{"compound": "ordered LiGa0.5Al0.5Se2", "space_group": "I-4, no. 82", "method": "r2SCAN meta-GGA", "remark": "without LO-TO splitting", "highest optical phonon frequency at Γ [1/cm]": 360}
{"compound": "LaCrSeO6", "space_group": "P-31c", "method": "r2SCAN+U", "remark": "without LO-TO splitting", "highest optical phonon frequency at Γ [1/cm]": 733}
{"compound": "SrLaFeTiO6", "space_group": "F-43m, no. 216", "method": "r2SCAN+U", "remark": "has imaginary modes; without LO-TO splitting", "highest optical phonon frequency at Γ [1/cm]": 820}
{"compound": "Mn3Fe2Ge3", "space_group": "P6_3/mcm, no. 193", "method": "r2SCAN meta-GGA", "remark": "without LO-TO splitting", "highest optical phonon frequency at Γ [1/cm]": 318}
{"compound": "CaV(CO3)2", "space_group": "R-3, no. 148", "method": "r2SCAN+U", "remark": "without LO-TO splitting", "highest optical phonon frequency at Γ [1/cm]": 1447}
{"compound": "MgP2", "space_group": "Pna21", "method": "r2SCAN meta-GGA", "remark": "without LO-TO splitting", "highest optical phonon frequency at Γ [1/cm]": 467}
{"compound": "C15 ZrNi2", "method": "r2SCAN meta-GGA", "remark": "has imaginary modes; without LO-TO splitting", "highest optical phonon frequency at Γ [1/cm]": 333}
{"compound": "double perovskite Sr2EuRuO6", "method": "r2SCAN meta-GGA", "remark": "without LO-TO splitting", "highest optical phonon frequency at Γ [1/cm]": 712}
{"compound": "ScSe2", "space_group": "C2/m, no. 12", "method": "r2SCAN meta-GGA", "remark": "without LO-TO splitting", "highest optical phonon frequency at Γ [1/cm]": 275}
{"compound": "CuTaF6", "space_group": "R-3, no. 148", "method": "r2SCAN meta-GGA", "remark": "without LO-TO splitting", "highest optical phonon frequency at Γ [1/cm]": 644}
{"compound": "GaVO3", "space_group": "Pnma, no. 62", "method": "r2SCAN+U", "remark": "has imaginary modes; without LO-TO splitting", "highest optical phonon frequency at Γ [1/cm]": 688}
{"compound": "Na2Mn2Se3", "space_group": "C2/c, no. 15", "method": "r2SCAN meta-GGA", "remark": "without LO-TO splitting", "highest optical phonon frequency at Γ [1/cm]": 257}